Calculated properties

amorphous mixed oxide of indium, gallium and zinc in the atomic proportions 2:1:3, O atom (neighbours In at 2.09 Å (which has 6 O), In at 2.13 Å (6 O), In at 2.28 Å (6 O), Zn at 2.32 Å (4 O)), defect-free, quenched sample 6, 1 eV broadening, energy scale calibrated to ZnO's measured peak
functional: r²SCAN with a full core hole
remark: not checked against measurements; a learned potential made the glass
O K-edge XANES peak height (absolute cross section, peak 1 of 2): 1.02 Mb
oxygen K-edge photoabsorption cross section at peak 2 of 2: 0.78 Mb